First-principles data

According to harmonic transition-state theory on r2SCAN+rVV10//rev-vdW-DF2, the reaction HCOOH* → HCO* + OH* on Ru(0001) precovered with 1.9 chd per nm² (1.59 nm² cell, chd: 1,3-cyclohexadiene) (remark: the same calculation in rev-vdW-DF2 missed its lab check on clean surfaces' barriers; any barrier to entering the layer is left out) has a decadic logarithm of the reactive sticking coefficient at 300 °C in the absence of blocking by the layer of 0.0.
According to harmonic transition-state theory on rev-vdW-DF2, the reaction CH3CH2OH* → CH3CH2O* + H* on Ir(111) precovered with 1.9 hfac per nm² (1.61 nm² cell, hfac: hexafluoroacetylacetonate) (remark: this method missed its lab check on clean surfaces' barriers; any barrier to entering the layer is left out) has a decadic logarithm of the reactive sticking coefficient at 300 °C in the absence of blocking by the layer of -2.6.
According to harmonic transition-state theory on optB88-vdW//rev-vdW-DF2, the reaction Mo(CH2CHCH2)4* → Mo(CH2CHCH2)3* + CH2CHCH2* on Mo(110) precovered with 2.9 CH2CHCH2 per nm² (1.75 nm² cell) (remark: the same calculation in rev-vdW-DF2 missed its lab check on clean surfaces' barriers; the layer rearranges into a higher form than its reference, and a lower one may exist; the search may have missed a lower arrangement of the layer; any barrier to entering the layer is left out; no saddle, and the path may rise further; may be too fast, as any rise to the separated fragments isn't counted) has a decadic logarithm of the reactive sticking coefficient at 300 °C in the absence of blocking by the layer of 0.0.
At the harmonic transition-state theory on optB88-vdW//rev-vdW-DF2 level, the reaction NiCp2* → Ni(cyclo[CCHCHCHCH])(Cp)* + H* on Ni/Si-terminated NiSi(111) precovered with 3.9 I per nm² (lateral cell area: 1.54 nm²) (remark: the same calculation in rev-vdW-DF2 missed its lab check on clean surfaces' barriers; any barrier to entering the layer is left out; may be too fast, as any rise to the separated fragments isn't counted) shows a decadic logarithm of the reactive sticking coefficient at 300 °C in the absence of blocking by the layer of -0.3.